crystal & case & method & remark & result \\
\hline
isolated neutral Sr–Te diatomic system & zero of energy at infinitely separated atoms, lowest electronic state obtained & scalar-relativistic ωB97M-V & not checked against measurements & pair interaction energy at an interatomic distance of 0.7 Å 997.8 eV; pair interaction energy at an interatomic distance of 0.8 Å 604.2 eV; pair interaction energy at an interatomic distance of 0.9 Å 380.9 eV; pair interaction energy at an interatomic distance of 1 Å 251.3 eV; pair interaction energy at an interatomic distance of 1.1 Å 171.3 eV; pair interaction energy at an interatomic distance of 1.2 Å 118.9 eV \\
isolated neutral He–Be diatomic system & zero of energy at infinitely separated atoms, lowest electronic state obtained & scalar-relativistic MP2 & not checked against measurements & pair interaction energy at an interatomic distance of 0.05 Å 1801.7 eV; pair interaction energy at an interatomic distance of 0.07 Å 1173.6 eV; pair interaction energy at an interatomic distance of 0.1 Å 724.3 eV; pair interaction energy at an interatomic distance of 0.125 Å 528.0 eV; pair interaction energy at an interatomic distance of 0.15 Å 404.2 eV; pair interaction energy at an interatomic distance of 0.2 Å 260.9 eV \\
isolated neutral Ru–Lu diatomic system & zero of energy at infinitely separated atoms, lowest electronic state obtained & scalar-relativistic CCSD(T) & not checked against measurements; less sure, as one determinant describes the pair poorly & pair interaction energy at an interatomic distance of 1.5 Å 12.17 eV; pair interaction energy at an interatomic distance of 1.6 Å 5.267 eV; pair interaction energy at an interatomic distance of 1.8 Å -0.945 eV \\
isolated neutral Rh–Au diatomic system & zero of energy at infinitely separated atoms, lowest electronic state obtained & scalar-relativistic ωB97M-V & not checked against measurements & pair interaction energy at an interatomic distance of 0.9 Å 436.6 eV; pair interaction energy at an interatomic distance of 1 Å 268.4 eV; pair interaction energy at an interatomic distance of 1.1 Å 169.0 eV; pair interaction energy at an interatomic distance of 1.2 Å 108.5 eV; pair interaction energy at an interatomic distance of 1.3 Å 69.84 eV; pair interaction energy at an interatomic distance of 1.4 Å 44.78 eV \\
an isolated pair of neutral B and Ta atoms & lowest electronic state found, relative to the separate atoms & scalar-relativistic r²SCAN & not checked against measurements; lacks spin-orbit coupling, which matters here & pair interaction energy at an interatomic distance of 0.7 Å 185.5 eV; pair interaction energy at an interatomic distance of 0.8 Å 109.2 eV; pair interaction energy at an interatomic distance of 0.9 Å 64.62 eV; pair interaction energy at an interatomic distance of 1 Å 38.49 eV; pair interaction energy at an interatomic distance of 1.1 Å 22.68 eV; pair interaction energy at an interatomic distance of 1.2 Å 12.94 eV \\
isolated neutral Zn–Nb diatomic system & zero of energy at infinitely separated atoms, lowest electronic state obtained & scalar-relativistic LDA & not checked against measurements & pair interaction energy at an interatomic distance of 2.2 Å -0.430 eV; pair interaction energy at an interatomic distance of 2.4 Å -0.910 eV; pair interaction energy at an interatomic distance of 2.6 Å -0.931 eV \\
isolated neutral F–Mg diatomic system & zero of energy at infinitely separated atoms, lowest electronic state obtained & scalar-relativistic PBE0 & not checked against measurements; the basis may hold a barely bound electron too tightly & pair interaction energy at an interatomic distance of 0.125 Å 5765.5 eV \\
isolated neutral Ar–Br diatomic system & zero of energy at infinitely separated atoms, lowest electronic state obtained & scalar-relativistic PBE0 & not checked against measurements & pair interaction energy at an interatomic distance of 1.1 Å 82.77 eV; pair interaction energy at an interatomic distance of 1.2 Å 55.21 eV; pair interaction energy at an interatomic distance of 1.3 Å 37.38 eV; pair interaction energy at an interatomic distance of 1.4 Å 25.97 eV; pair interaction energy at an interatomic distance of 1.5 Å 18.58 eV; pair interaction energy at an interatomic distance of 1.6 Å 13.27 eV \\
an isolated pair of neutral C and Ge atoms & lowest electronic state found, relative to the separate atoms & scalar-relativistic r²SCAN & not checked against measurements & pair interaction energy at an interatomic distance of 0.4 Å 785.5 eV; pair interaction energy at an interatomic distance of 0.45 Å 555.3 eV; pair interaction energy at an interatomic distance of 0.5 Å 398.7 eV; pair interaction energy at an interatomic distance of 0.6 Å 217.2 eV; pair interaction energy at an interatomic distance of 0.7 Å 126.2 eV; pair interaction energy at an interatomic distance of 0.8 Å 76.40 eV \\
isolated neutral Zn–Mo diatomic system & zero of energy at infinitely separated atoms, lowest electronic state obtained & scalar-relativistic ωB97M-V & not checked against measurements & pair interaction energy at an interatomic distance of 0.7 Å 580.7 eV; pair interaction energy at an interatomic distance of 0.8 Å 339.7 eV; pair interaction energy at an interatomic distance of 0.9 Å 209.2 eV; pair interaction energy at an interatomic distance of 1 Å 133.1 eV; pair interaction energy at an interatomic distance of 1.1 Å 86.25 eV; pair interaction energy at an interatomic distance of 1.2 Å 56.41 eV \\
an isolated pair of neutral C and Pb atoms & lowest electronic state found, relative to the separate atoms & scalar-relativistic LDA & not checked against measurements; lacks spin-orbit coupling, which matters here & pair interaction energy at an interatomic distance of 0.8 Å 155.3 eV; pair interaction energy at an interatomic distance of 0.9 Å 94.51 eV; pair interaction energy at an interatomic distance of 1 Å 57.92 eV; pair interaction energy at an interatomic distance of 1.1 Å 35.09 eV; pair interaction energy at an interatomic distance of 1.2 Å 20.51 eV; pair interaction energy at an interatomic distance of 1.3 Å 11.13 eV \\
isolated neutral Al–Cl diatomic system & zero of energy at infinitely separated atoms, lowest electronic state obtained & scalar-relativistic ωB97M-V & not checked against measurements & pair interaction energy at an interatomic distance of 0.9 Å 91.19 eV; pair interaction energy at an interatomic distance of 1 Å 62.53 eV; pair interaction energy at an interatomic distance of 1.1 Å 41.72 eV; pair interaction energy at an interatomic distance of 1.2 Å 26.29 eV; pair interaction energy at an interatomic distance of 1.3 Å 15.24 eV; pair interaction energy at an interatomic distance of 1.4 Å 7.660 eV \\
isolated neutral I–Bi diatomic system & zero of energy at infinitely separated atoms, lowest electronic state obtained & scalar-relativistic PBE0 & not checked against measurements; lacks spin-orbit coupling, which matters here & pair interaction energy at an interatomic distance of 1.2 Å 168.1 eV; pair interaction energy at an interatomic distance of 1.3 Å 113.0 eV; pair interaction energy at an interatomic distance of 1.4 Å 76.93 eV; pair interaction energy at an interatomic distance of 1.5 Å 52.62 eV; pair interaction energy at an interatomic distance of 1.6 Å 35.87 eV; pair interaction energy at an interatomic distance of 1.8 Å 15.84 eV \\
an isolated pair of neutral Mn and Mo atoms & lowest electronic state found, relative to the separate atoms & scalar-relativistic MP2 & not checked against measurements; far from CCSD(T), as second order isn't enough & pair interaction energy at an interatomic distance of 1.2 Å 24.74 eV; pair interaction energy at an interatomic distance of 1.3 Å 8.219 eV; pair interaction energy at an interatomic distance of 1.4 Å -2.510 eV; pair interaction energy at an interatomic distance of 1.5 Å -6.892 eV; pair interaction energy at an interatomic distance of 1.8 Å -2.120 eV \\
isolated neutral P–Ga diatomic system & zero of energy at infinitely separated atoms, lowest electronic state obtained & scalar-relativistic Hartree-Fock & not checked against measurements & pair interaction energy at an interatomic distance of 1.8 Å 1.696 eV; pair interaction energy at an interatomic distance of 2 Å 0.054 eV \\
isolated neutral Pd–Pt diatomic system & zero of energy at infinitely separated atoms, lowest electronic state obtained & scalar-relativistic ωB97M-V & not checked against measurements & pair interaction energy at an interatomic distance of 0.4 Å 8021.0 eV; pair interaction energy at an interatomic distance of 0.45 Å 5562.9 eV; pair interaction energy at an interatomic distance of 0.5 Å 3966.1 eV; pair interaction energy at an interatomic distance of 0.6 Å 2169.3 eV; pair interaction energy at an interatomic distance of 0.7 Å 1245.5 eV; pair interaction energy at an interatomic distance of 0.8 Å 725.6 eV \\